Computed values

crystal & space group & system & functional & remark & result \\
\hline
La4Rh & I41/amd & neutral lanthanum on the rhodium site (La_Rh), 30-atom cell & SCAN & - & density of states N(E) averaged over approximately EF ± 0.4 eV 1.142 states/eV per atom \\
ordered ScSe0.75S0.25 & Cmmm & neutral selenium-site vacancy (V_Se) (site 2 of 2), 32-atom cell & r2SCAN+SOC & - & density of states N(E) averaged over approximately EF ± 0.4 eV 0.562 states/eV per atom \\
ordered Ta0.5Nb0.5Mo & P4/mmm & tungsten-on-molybdenum substitution (W_Mo), 12.5% W & PBEsol & - & density of states N(E) averaged over approximately EF ± 0.4 eV 0.718 states/eV per atom \\
Fe3Pd4RuSc8 & I4/mmm & - & r2SCAN & doubtful & density of states N(E) averaged over approximately EF ± 0.4 eV 0.324 states/eV per atom \\
A15 Cr3Ge & - & - & SCAN & - & density of states N(E) averaged over approximately EF ± 0.4 eV 0.723 states/eV per atom \\
Al4GaPt & Fddd & - & TASK & doubtful & density of states N(E) averaged over approximately EF ± 0.4 eV 0.214 states/eV per atom \\
N4TaTi7 & Immm & close pair & PBEsol & - & density of states N(E) averaged over approximately EF ± 0.4 eV 0.487 states/eV per atom \\
ordered Ba0.5Sr0.25Ca0.25 & P4mm & - & BEEF-vdW & - & density of states N(E) averaged over approximately EF ± 0.4 eV 1.420 states/eV per atom \\
Al2GaY & P4/mmm & zinc-on-aluminum substitution (Zn_Al), 1 in 16 & HISS+SOC & - & density of states N(E) averaged over approximately EF ± 0.4 eV 0.278 states/eV per atom \\
delta-NV & - & - & HSE06 & - & density of states N(E) averaged over approximately EF ± 0.4 eV 0.585 states/eV per atom \\
BaCa2PtSr & P4/mmm & neutral boron interstitial defect (B_i), 30-atom cell & PBEsol & - & density of states N(E) averaged over approximately EF ± 0.4 eV 0.827 states/eV per atom \\
ordered Hf0.5Ti0.5Br3 & P-31m & - & r2SCAN+D3(BJ) & doubtful: the run may have ended in a false, metastable or unconverged electronic or spin state & density of states N(E) averaged over approximately EF ± 0.4 eV 0.412 states/eV per atom; DOS spin polarization near EF 68.61 %; largest on-site spin moment 0.934 Bohr magnetons \\
Sc5FeZn4 & P4/mmm & - & PBEsol & - & density of states N(E) averaged over approximately EF ± 0.4 eV 0.835 states/eV per atom \\
Fe & Fm-3m & - & PBEsol+SOC & doubtful & density of states N(E) averaged over approximately EF ± 0.4 eV 1.648 states/eV per atom \\
La2Mn3ZnGe4 & P-4m2 & neutral La vacancy, 30-atom cell & LDA & - & density of states N(E) averaged over approximately EF ± 0.4 eV 0.620 states/eV per atom; DOS spin polarization near EF -18.74 %; total magnetic moment per cell 23.99 Bohr magnetons; largest on-site spin moment 3.605 Bohr magnetons \\
Ag & Fm-3m & - & rVV10 & doubtful & density of states N(E) averaged over approximately EF ± 0.4 eV 0.292 states/eV per atom \\
Ge2Ni2Yb & I4/mmm & - & AM05 & - & density of states N(E) averaged over approximately EF ± 0.4 eV 0.639 states/eV per atom \\
HfN6Ta3Zr2 & P3m1 & sodium-on-tantalum substitution (Na_Ta) (site 1 of 3), 1 in 12 & HSE06 & - & density of states N(E) averaged over approximately EF ± 0.4 eV 0.198 states/eV per atom \\
Cu2Ir4Rh & Immm & - & PBEsol & - & density of states N(E) averaged over approximately EF ± 0.4 eV 1.012 states/eV per atom \\
Al3Hf2Ti2 & Cmmm & neutral aluminum on the titanium site (Al_Ti), 28-atom cell & mBEEF & - & density of states N(E) averaged over approximately EF ± 0.4 eV 0.611 states/eV per atom \\
BaAg2BSe4 & I-42m & neutral B vacancy, 32-atom cell & HSE06 & - & density of states N(E) averaged over approximately EF ± 0.4 eV 0.320 states/eV per atom \\
CCrNW & P3m1 & phosphorus-on-nitrogen substitution (P_N), 1 in 9 & r2SCAN & - & density of states N(E) averaged over approximately EF ± 0.4 eV 0.498 states/eV per atom \\
Sn3Ge11 & R3m & neutral Ge vacancy (site 7 of 11), 42-atom cell & r2SCAN & - & density of states N(E) averaged over approximately EF ± 0.4 eV 0.171 states/eV per atom \\
La2O & P4/mmm & carbon-on-oxygen substitution (C_O), 1 in 8 & HSE06 & - & density of states N(E) averaged over approximately EF ± 0.4 eV 0.718 states/eV per atom \\